DFT results

We ran PBEsol on the band of the bend of OH bonded to Sn (one mode per cell) at the reacting site after the step O-SnMe3* + H2O → O-SnMe2(OH)* + CH4 (earlier: SnMe4 binds at O-H and loses Me as CH4) on amorphous InGaZnO4 surface model (OH coverage = 6.9 nm⁻²) (1.2 nm² supercell) (remark: such values missed their lab check in r2SCAN+rVV10; one small patch, and a learned potential made the glass; another conformer than in r2SCAN+rVV10; the product may have lower forms) and found that its harmonic normal-mode frequency is 1170 cm^-1. We ran r2SCAN on an H atom (neighbours Ga at 1.62 Å (which has 3 O), Zn at 1.79 Å (3 O); nearest O at 2.58 and 2.61 Å) at an O vacancy with one H 2.2 Å away (charge 0; as H on metal; the missing O was bonded to 2 Ga and 1 Zn; the metals nearest to the vacant site are Ga at 1.8 Å, Ga at 2.0 Å, Zn at 2.4 Å, Ga at 3.1 Å and Ga at 3.1 Å) in amorphous gallium-zinc oxide (5:1 Ga:Zn) (remark: not checked against measurements; a learned potential made the glass; this form is never the stable one in HSE06) and found that its isotropic ¹H HFCC is 6.3 MHz, its ¹H hyperfine coupling tensor principal component (smallest in magnitude) is 4.1 MHz, its ¹H A-tensor principal value (middle by absolute value) is 5.0 MHz and its largest-magnitude eigenvalue of the ¹H hyperfine matrix is 9.9 MHz. When the reaction SiH3N(CH3)2* → N(CH3)2* + SiH3* on Si-terminated IrSi(011) (axes b < a < c) precovered with 3.8 N(CH3)2 per nm² (1.57 nm² surface supercell) is calculated with harmonic transition-state theory on optB88-vdW//rev-vdW-DF2 (remark: the same calculation in rev-vdW-DF2 missed its lab check on clean surfaces' barriers; the layer rearranges into a higher form than its reference, and a lower one may exist; any barrier to entering the layer is left out; only an estimate, as no saddle converged; may be too fast, as any rise to the separated fragments isn't counted), the log10 of the reactive sticking coefficient at 300 °C, neglecting site blocking by the layer is -5.1. We ran RPBE on rescaled r2SCAN geometries on an additional Ar atom in a-TaN (in one cell, at the most stable site, with nearby atoms N 2.54, N 2.68, Ta 2.75, Ta 2.76, N 2.81, Ta 2.83, N 2.84, N 2.85, Ta 2.86, N 2.91, Ta 3.25, Ta 3.26, Ta 3.37, Ta 3.45, Ta 3.48 Å away, without zero-point energy) (remark: not checked against measurements; a learned potential made the glass) and found that its E_sol at the most favorable site per atom, from gaseous Ar is 3.82 eV.